Simulation summary

Crystal; Space group; Case; Method; Volume [Å³ per atom]
AgNi3Cu3Al; R3m; -; MACE-MPA-0 (machine-learned potential); 12.5
IrTe6Br3; #167; -; rev-vdW-DF2; 31.1
Ru5NiSi6; C2/m; +1% uniaxial strain along [010]; DFT (r2SCAN); 12.3
B5P2BiSb2; R3m; -; SevenNet-0 (machine-learned potential); 16.1